Simulation summary

Q: What does r²SCAN give for a Ga atom (with a share of the trapped electrons; neighbours O at 1.85, 1.93 and 2.05 Å; nearest metal Zn at 2.54 Å; 1.77 Å from the defect) at an O vacancy holding one H (charge -1; as H on metal; the missing O was bonded to 2 Ga and 2 Zn; nearest metals Ga at 1.8 Å, Zn at 2.1 Å, Zn at 2.1 Å, Ga at 2.4 Å and Ga at 3.3 Å) in gallium zinc oxide (amorphous, 2 Ga per 1 Zn) (remark: a learned potential made the glass; metals trap two of the electrons; includes a lasting rearrangement of the glass)?
A: The increase in s-electron count within the atomic sphere relative to the same atom without the defect is 0.12.

Q: What does PBEsol ΔSCF on r2SCAN+rVV10 geometries give for a surface N atom (bonded to 2 Si, and to O of the adsorbate; 3.4 Å below the adsorbate-free surface's top heavy atom) beside reacted O2 (split into O (on N) and O (on Si)) on amorphous Si2N2O terminated with 1.7 NH2, 3.4 OH and 3.4 NH per nm² (coverage 0.85 × 10¹⁴ cm⁻²) (remark: its lab check passed, but had no case like this; one small patch, and a learned potential made the glass; the surface is metastable, as it has a lower form; other products may be lower; less sure, as electrons probably drifted into a level that the hole pulls down)?
A: The EB(N 1s) (adsorbate-free surface E_vac = 0, calibrated to one experimental line) is 404.32 eV and the binding energy offset of the nitrogen 1s photoemission peak from the substrate's own peak is 2.03 eV.

Q: What does RPBE//r2SCAN+rVV10 give for the reaction O-H* + SiH3(NiPr2) → O-SiH3* + HNiPr2 (first ligand exchange) on AlN(10-10), with one OH on each top Al and one H on each top N (0.93 nm² cell) (remark: not checked against measurements)?
A: The pre-reaction adsorption energy, negative when bound is 0.46 eV, the reaction energy ΔE, separated reactants → separated products is -0.64 eV, the energy of the adsorbed products relative to the separated reactants, before desorption is -0.22 eV and the desorption energy E_des (gaseous product) is -0.42 eV.

Task: estimate the HSE result for a boron dopant on a carbon site complexed with hydrogen at an interstitial site (B_C–H_i) in beta-CSi (3C polytype, charge +1, spin 1/2, about C2v symmetry, nucleus: Si with 4 C at 1.88 to 1.90 Å, 4.78 Å from the atom with the most spin, mean of 2 alike) (remark: probably depends on the cell's size).
Answer: spin density integrated over the atom's Voronoi cell 0.009 electrons, Np↑ − Np↓ in the atom's PAW sphere 0.005 electrons and d contribution to the site's PAW-sphere spin magnetisation 0.004 electrons

Q: What does r²SCAN give for a vacant O site with 2 N occupying 2 adjacent O sites, near the amorphous Al2O3/amorphous SiO2 interface (z = 0.6 Å into amorphous Al2O3, with z = 0 at interface 1) (remark: one site in one model; shallow levels aren't counted; involves a charge at which two N have bonded as N2 or its anion; the defect moves or rebonds away from this site; includes a wider rearrangement of the stack)?
A: The stable charge state at the a-Al2O3 VBM is 3 e and the q at EF = E_CBM of amorphous Al2O3 is -2 e.

Task: estimate the r²SCAN result for interstitial O near the interface of amorphous Al2O3 on amorphous InGa3Zn2O8 (4.4 Å into the amorphous InGa3Zn2O8 from interface 1, bonded to 1 In + 2 O at charge +2, bonded to 1 Ga + 1 In + 1 Zn at charge -2, Fermi level at the VBM of amorphous InGa3Zn2O8, against O2 molecules) (remark: one site in one model; its depth differs with its charge; not checked against measurements).
Answer: formation energy of the +2 charge state 0.45 eV and formation energy of the +1 charge state 0.52 eV

Task: estimate the PBE0-D3(BJ)/SMD//B3LYP-D4 result for OH⁻ attack on a Si(OSiH3)F2-OSiH3 cluster representing SiO2 with Si–O bond rupture in aqueous medium (4 additional explicit water molecules, 1 M etchant, associative mechanism) (remark: this method missed its lab check).
Answer: activation free energy at 25 °C (largest rise from the reactants or any earlier minimum) 59.2 kJ mol⁻¹ and log10 of the pseudo-first-order Eyring rate constant per bond in s⁻¹ at 25 °C and 1 mol/L etchant 2.4

Task: estimate the r2SCAN ΔSCF on r2SCAN+rVV10 geometries result for an O atom (bonded to Ru, and to 2 In of the surface) of intact adsorbed RuO4 on clean In0.5Ga0.5As(110) surface (coverage 0.69 × 10¹⁴ cm⁻²) (remark: not checked against measurements; the alloy is an ordered stand-in; a bond of the surface opens).
Answer: initial-state contribution to the oxygen 1s chemical shift from oxygen bonded to ruthenium in RuO4 vapour -2.18 eV

Q: What does HSE give for a hafnium dopant on an indium site complexed with fluorine at an interstitial site (Hf_In–F_i) in cubic In2O3 (charge +1, spin 1/2, on the In site with 6 O at a mean 2.19 Å, about C1 symmetry, nucleus: In with 6 O at 2.11 to 2.34 Å, 2.34 Å from the atom with the most spin) (remark: a lower, rearranged state exists; the isotropic part lacks core polarization)?
A: The A(¹¹⁵In) principal value (smallest in magnitude) is -35.6 MHz, the indium-115 hyperfine tensor eigenvalue with the second-largest absolute value is -35.6 MHz and the ¹¹⁵In HFC tensor principal value of greatest magnitude is -39.5 MHz.

Task: estimate the rev-vdW-DF2 result for Si2H6* dissociation to 2 SiH3* on CoSi(100) (mixed Co/Si termination) with a PF3 coverage of 4.3 nm⁻² (simulation cell of 1.17 nm² in the surface plane) (remark: not checked against measurements).
Answer: ΔE of reaction with adsorbates at infinite separation -0.82 eV

Q: What does B2GP-PLYP-D3(BJ)//ωB97X-D3(BJ) give for the gas-phase dissociative ionization e⁻ + Ta(NMe2)4 → Ta(NMe2)3 + NMe2⁺ (rearranged) + 2 e⁻ (remark: not checked against measurements)?
A: The thermodynamic threshold (T = 0 K) is 9.35 eV.

Q: What does HSE give for a Ge monovacancy near the interface between Al2O3 and Ge(001) (0.6 Å into the Ge from interface 1, the upper (001) face of Ge against Al2O3, at a site bonded to 2 Ge + 2 O) (remark: one site in one model; the defect moves or rebonds away from this site; includes a wider rearrangement of the stack; its rebonding leaves an atom further out short of a bond; not converged with the cell's size; this method missed its lab check; includes rebonding)?
A: The 1D configuration coordinate offset ΔQ, charge states -2/-4 is 14.1 amu^½ Å.